formula; symmetry; case; method; remark; surface energy σ [J m-2]
Sr4PdO6; R-3c; (12-32) surface; r2SCAN; -; 1.16
Ga2MoTi3; P-3m1, no. 164; (0001) surface; PBEsol; -; 2.29
Y2CuSn6; Cmmm; (131) surface; r2SCAN; -; 0.77
Be2TeSe; P-4m2, no. 115; (100) surface; r2SCAN+rVV10; -; 0.60
Ga3Zr2; Fdd2, no. 43; (101) surface; r2SCAN+rVV10; -; 1.95
Hf3CeO8; P1, no. 1; (11-1) surface; r2SCAN; may be polar; 1.27
Ba2SiSe4; P21/m, no. 11; (010) surface; r2SCAN; -; 0.33
CaNi(CO3)2; R-3; (10-14) surface; r2SCAN+U; -; 0.56
La2Pd2O5; P42/m; (100) surface; r2SCAN; -; 1.17
K2SiAs2; Ibam, no. 72; (100) surface; r2SCAN+rVV10; -; 0.37
T2-Al2MgC2; -; (10-12) surface; r2SCAN+rVV10; -; 1.94
Sc4HfN4; R-3m; (0001) surface; r2SCAN; -; 1.61
ZnIn2Se4; I-4; (102) surface; r2SCAN; -; 0.51
Ra2Si; Pnma, no. 62; (102) surface; r2SCAN; -; 0.49
Y2MgSe4; Fd-3m; (310) surface; r2SCAN; -; 0.65
Sr2BaO3; P-3m1, no. 164; (10-13) surface; r2SCAN; -; 0.65
MgCuSb; Pnma; (013) surface; r2SCAN; -; 0.60
BeSiSbP; Cc; (11-1) surface; r2SCAN; may be polar; 1.04
CrGaNiO4; P4122, no. 91; (111) surface; r2SCAN+U; -; 2.00
Zr2Be2Tl; P4/mbm; (301) surface; r2SCAN; -; 1.96
Li2ZrTeO6; R3; (10-17) surface; r2SCAN; -; 1.54
MnCd3Te4; I-42m, no. 121; (102) surface; r2SCAN; -; 0.30
YNi2B2C; I4/mmm; (213) surface, no spin; r2SCAN; -; 2.04
AgAsO3; R-3; (11-23) surface; r2SCAN; -; 0.53